DFT results

formula, case, theory, remark, "change in transition-state energy from the clean surface, with both energies relative to the gas [eV]"
reaction Ir(EtCp)(chd)* → Ir(EtCp)* + chd* on Ir(211) precovered with 7.7 CO per nm², "1.82 nm² cell, chd: 1,3-cyclohexadiene", rev-vdW-DF2, "this method missed its lab check on clean surfaces' barriers; the barrier may be far too high, as the path may not begin at the reactant's lowest pose; the saddle has no imaginary mode on a rigid slab; the clean surface's value is doubtful", 3.41
reaction Rh(EtCp)(cod)* → Rh(EtCp)* + cod* on Rh(111) precovered with 1.3 (EtCp) per nm², "1.57 nm² cell, cod: 1,5-cyclooctadiene", rev-vdW-DF2, this method missed its lab check on clean surfaces' barriers; DFT didn't follow the whole path; the clean surface's value is doubtful, 0.26
the reaction (CH3)2NNH2* → CH3N(CH2)NH2* + H* on Ru(0001) precovered with 1.3 dmbd per nm², "1.59 nm² cell, dmbd: 2,3-dimethylbutadiene", RPBE//rev-vdW-DF2, the clean surface's cell may differ in width, 0.45
surface reaction HCOOH* → CHOH* + O* over Mo(110) in the presence of 2.3 adsorbed acac groups per nm², "1.75 nm² cell, acac: acetylacetonate", RPBE//rev-vdW-DF2, the layer has a lower arrangement that the search missed; the clean surface's cell may differ in width; the top lies below the separated reactants or products, 0.39